Simulation summary

- amorphous InGaZnO4, In atom (bonded to 6 O; 3.62 Å from the defect) at an O vacancy (charge +2; the missing O was bonded to 2 Ga and 1 Zn; nearest metals Zn at 1.9 Å, Ga at 2.1 Å, Ga at 2.7 Å, In at 3.6 Å and Ga at 3.8 Å): HSE06 on r2SCAN geometries (remark: such values missed their lab check, which had only other elements; a learned potential made the glass; includes a lasting rearrangement of the glass) ¹¹⁵In quadrupolar coupling constant C_Q -328 MHz